Calculated properties

Sr<sub>2</sub>Rh<sub>3</sub>Sn<sub>4</sub> (space group Fmmm)
functional: DFT-r2SCAN
interband ε<sub>2</sub> at 0.5 eV: 53
interband ε<sub>2</sub> at 0.75 eV: 39
interband ε<sub>2</sub> at 1 eV: 31
interband ε<sub>2</sub> at 1.25 eV: 25
interband ε<sub>2</sub> at 1.5 eV: 20
interband ε<sub>2</sub> at 2 eV: 21

Mg<sub>2</sub>Pt<sub>3</sub>Cu<sub>2</sub> (space group Cmmm)
functional: DFT-r2SCAN
interband ε<sub>2</sub> at 0.5 eV: 59
interband ε<sub>2</sub> at 0.75 eV: 39
interband ε<sub>2</sub> at 1 eV: 29
interband ε<sub>2</sub> at 1.25 eV: 22
interband ε<sub>2</sub> at 1.5 eV: 21
interband ε<sub>2</sub> at 2 eV: 18

TiPt<sub>4</sub>In (space group Cmcm)
functional: DFT-r2SCAN
interband ε<sub>2</sub> at 0.5 eV: 30
interband ε<sub>2</sub> at 0.75 eV: 31
interband ε<sub>2</sub> at 1 eV: 35
interband ε<sub>2</sub> at 1.25 eV: 39
interband ε<sub>2</sub> at 1.5 eV: 37
interband ε<sub>2</sub> at 2 eV: 33

Ca<sub>2</sub>RhSi<sub>2</sub> (space group C2/m)
functional: DFT-r2SCAN
interband ε<sub>2</sub> at 0.5 eV: 33
interband ε<sub>2</sub> at 0.75 eV: 25
interband ε<sub>2</sub> at 1 eV: 16
interband ε<sub>2</sub> at 1.25 eV: 13
interband ε<sub>2</sub> at 1.5 eV: 16
interband ε<sub>2</sub> at 2 eV: 15

Pt2AuZn6 (space group C2/m)
functional: DFT-r2SCAN
interband ε<sub>2</sub> at 3 eV: 9.9
interband ε<sub>2</sub> at 5 eV: 7.0

HfNi<sub>2</sub>Pd (space group P4/mmm)
functional: DFT-r2SCAN
interband ε<sub>2</sub> at 3 eV: 27
interband ε<sub>2</sub> at 5 eV: 8.1

SrCa<sub>2</sub>Cu<sub>2</sub>Ge<sub>2</sub> (space group R-3m)
functional: DFT-r2SCAN
interband ε<sub>2</sub> at 0.5 eV: 8.4
interband ε<sub>2</sub> at 0.75 eV: 4.2
interband ε<sub>2</sub> at 1 eV: 9.2
interband ε<sub>2</sub> at 1.25 eV: 7.0
interband ε<sub>2</sub> at 1.5 eV: 4.6
interband ε<sub>2</sub> at 2 eV: 16

MgIn<sub>4</sub> (space group I4/m)
functional: DFT-r2SCAN
interband ε<sub>2</sub> at 3 eV: 4.1
interband ε<sub>2</sub> at 5 eV: 0.82

ordered YAs<sub>0.2</sub>P<sub>0.8</sub> (space group Immm)
functional: DFT-r2SCAN
interband ε<sub>2</sub> at 0.5 eV: 0.51
interband ε<sub>2</sub> at 0.75 eV: 0.75
interband ε<sub>2</sub> at 1 eV: 7.2
interband ε<sub>2</sub> at 1.25 eV: 10
interband ε<sub>2</sub> at 1.5 eV: 11
interband ε<sub>2</sub> at 2 eV: 10

Y2Au3Al (space group Fmmm)
functional: DFT-r2SCAN
interband ε<sub>2</sub> at 3 eV: 6.4
interband ε<sub>2</sub> at 5 eV: 7.4

YCo<sub>2</sub>SiB (space group I4mm)
functional: DFT-r2SCAN
interband ε<sub>2</sub> at 3 eV: 9.2
interband ε<sub>2</sub> at 5 eV: 6.6

SrAg<sub>2</sub>Ge<sub>2</sub> (space group I4/mmm)
functional: DFT-r2SCAN
interband ε<sub>2</sub> at 3 eV: 12
interband ε<sub>2</sub> at 5 eV: 7.0

BaAg<sub>3</sub>Sn (space group I4mm)
functional: DFT-r2SCAN
interband ε<sub>2</sub> at 0.5 eV: 16
interband ε<sub>2</sub> at 0.75 eV: 43
interband ε<sub>2</sub> at 1 eV: 27
interband ε<sub>2</sub> at 1.25 eV: 21
interband ε<sub>2</sub> at 1.5 eV: 22
interband ε<sub>2</sub> at 2 eV: 20

MgRhP (space group Pnma)
functional: DFT-r2SCAN
interband ε<sub>2</sub> at 3 eV: 9.6
interband ε<sub>2</sub> at 5 eV: 8.2

Pd<sub>8</sub>SiBi<sub>2</sub> (space group C2/m)
functional: DFT-r2SCAN
interband ε<sub>2</sub> at 0.5 eV: 75
interband ε<sub>2</sub> at 0.75 eV: 48
interband ε<sub>2</sub> at 1 eV: 37
interband ε<sub>2</sub> at 1.25 eV: 29
interband ε<sub>2</sub> at 1.5 eV: 24
interband ε<sub>2</sub> at 2 eV: 17

ZrNiIrZn (space group I-4m2)
functional: DFT-r2SCAN
interband ε<sub>2</sub> at 0.5 eV: 26
interband ε<sub>2</sub> at 0.75 eV: 34
interband ε<sub>2</sub> at 1 eV: 33
interband ε<sub>2</sub> at 1.25 eV: 27
interband ε<sub>2</sub> at 1.5 eV: 26
interband ε<sub>2</sub> at 2 eV: 21